Computed values

r²SCAN with HSE06 band edges run on luzonite Ga3AlAs4 (P-43m, #215), Se_As, an ordered alloy (remark: this method missed its lab check) finished: maximum stable charge state, q_max = 1 e, lowest stable defect charge state = 0.00 e
hybrid DFT (HSE06) run on zircon-type ZrSiO4, K_Si finished: maximum stable charge state, q_max = 2 e, lowest stable defect charge state = -3 e
r²SCAN+rVV10 with HSE06 band edges run on Ge4Se3S (P-1, #2), Bi_Ge, an ordered alloy, on the 2i site with 1 S + 2 Se neighbours at a mean 2.53 Å (remark: this method missed its lab check) finished: maximum stable charge state, q_max = 1 e, lowest stable defect charge state = -1 e
hybrid DFT (HSE06) run on stibnite antimony sulfide (Pnma, #62), C_Sb, on the 4c site with 5 S neighbours at a mean 2.70 Å (remark: not checked against measurements) finished: maximum stable charge state, q_max = 1 e, lowest stable defect charge state = -1 e
DD-RSH-CAM run on zinc-blende SZn, potassium atom occupying a zinc lattice site (remark: a further charge may be stable; this method missed its lab check) finished: maximum stable charge state, q_max = 1 e, lowest stable defect charge state = -1 e
r²SCAN with HSE06 band edges run on bromellite (beryllia), Fe_i (remark: a lower state may be missing; a further charge may be stable; the carriers may be the host's own; a charge may not be stable) finished: maximum stable charge state, q_max = 4 e
hybrid DFT (HSE06) run on MgZnO2 (Pmc21, #26), F_i, an ordered alloy (remark: a lower state may be missing; the guest may have taken a host atom's site; this method missed its lab check) finished: maximum stable charge state, q_max = 1 e
r²SCAN with HSE06 band edges run on InAlP2 (P-4m2, #115), Mn_i (remark: a lower state may be missing) finished: maximum stable charge state, q_max = 2 e, lowest stable defect charge state = 0.00 e
hybrid DFT (HSE06) run on monoclinic arsenic selenide, Ni_As, on the 4e site with 3 Se neighbours at a mean 2.42 Å (remark: this method missed its lab check) finished: maximum stable charge state, q_max = 1 e, lowest stable defect charge state = -1 e
DD-RSH-CAM run on rhombohedral bismuth(III) telluride, Sb_Te, on the 6c site with 3 Bi + 2 Te neighbours at a mean 3.36 Å (remark: this method missed its lab check) finished: maximum stable charge state, q_max = 0.00 e, lowest stable defect charge state = -1 e
r²SCAN with HSE06 band edges run on rhombohedral LAO, Ti_La (remark: this method missed its lab check) finished: maximum stable charge state, q_max = 1 e, lowest stable defect charge state = -1 e
hybrid DFT (HSE06) run on indium(III) nitride, Pt_In (remark: a charge may not be stable; a lower state may be missing; a further charge may be stable; this method missed its lab check) finished: maximum stable charge state, q_max = 3 e